Calculated properties

Formula & Symmetry & System & Functional & Remark & Result & lab value \\
\hline
Sn3CSi12 & I-4m2 & - & LDA & - & density of states within about 0.4 eV of the Fermi level 0.197 states/eV per atom; energy of mixing from SnSi3 and CSi3 in the P-4m2 structure 115.1 meV/atom & - \\
ordered EuPtAl2.5Ga0.5 & Amm2 & - & MACE-MPA-0 (machine-learned potential) & - & formation energy -0.79 eV per atom & - \\
PdNi5 & - & slab cut parallel to the (100) plane, film thickness ~8 Å, {110}-oriented with respect to the parent cubic axes, Pt in place of the outermost Ni & PBE & - & magnetic moment 0.49 μB per atom & - \\
Nb & Im-3m & (111) surface, 5.6 Å film & r²SCAN & doubtful: it includes the strain energy of another functional's geometry & surface energy 2.51 J/m² & Nb (Im-3m): mean surface energy = 2.1 J/m² (high temperature, printed temperature unit doubtful) \\
Co2ZnGe & Fm-3m & (110) surface, 4.0 Å thick film & PBEsol & - & density of states within about 0.2 eV of the Fermi level 1.525 states/eV per atom & - \\
Hg5SSe2Te2 & R3m & (11-20) surface, 4.4 Å film & PBE & - & electron affinity 3.69 eV & - \\
spinel magnesium indium oxide & Fd-3m & neutral interstitial H (H_i), 28-site supercell, all Δμ = 0 relative to the elemental phases & PBE+D3(BJ) & doubtful: it includes the strain energy of another functional's geometry & formation energy 1.32 eV & - \\
CuPt-ordered InGaSb2 & R3m & - & vdW-DF-cx & doubtful: it includes the strain energy of another functional's geometry & formation energy -0.07 eV per atom & - \\